Computed values

formula; system; theory; remark; result
a-ZrO₂/a-Al₂O₃ stack; "O atom (bonded to 1 Al at 1.81 Å and 2 Zr at 2.12 to 2.14 Å; 0.1 Å into the amorphous Al2O3 from the interface) in a stack"; PBEsol ΔSCF on HSE06 geometries; "atoms' shifts narrowly missed their lab check; one small model of the interface; includes this model's interface dipole"; "ΔE_B(O 1s) referenced to the average line position inside the a-ZrO₂ layer 0.12 eV; initial-state contribution to the O 1s core-level shift relative to the mean line inside the amorphous ZrO₂ -0.24 eV; screening contribution to the O 1s binding energy shift relative to the average in the amorphous ZrO₂ interior 0.36 eV"
SiO₂ layer on the (111) surface of silicon; "O atom (bonded to 2 Si at 1.63 to 1.66 Å with an angle of 140°; 3.9 Å from the defect's centre; 0.8 Å into the amorphous SiO2 from the interface) at a Si dangling bond (backed by three Si, a centre of the Pb family) (charge 0; spin moment 1 μB; 0.9 Å into the Si from the interface) in a stack"; HSE06 ΔSCF; "atoms' shifts narrowly missed their lab check; one small model of the interface; the mean of any spin-split line"; core-level shift (CLS) of O 1s from its mean binding energy inside the pristine (defect-free) amorphous SiO₂ -1.05 eV